First-principles data

SnW3O8 (space group Immm) was studied in DFT (PBEsol), where its density of states N(E) averaged over approximately EF ± 0.4 eV equals 0.431 states/eV per atom, its shear modulus (VRH average) equals 91.12 GPa, its Young's modulus E in the Hill approximation equals 242.1 GPa, its Γ-point frequency of the computational cell's topmost phonon branch equals 816.2 cm^-1, its Poisson's ratio (Hill) equals 0.328 and its aggregate compressional wave velocity VP equals 6.103 km/s.